Simulation summary

Crystal	Symmetry	Theory	Near-Fermi-level density of states (DOS, window half-width ≈ 0.2 eV) [states/eV per atom]
rhombohedral SrAu4P2	R-3m, rhombohedral	v2-sregTM	0.186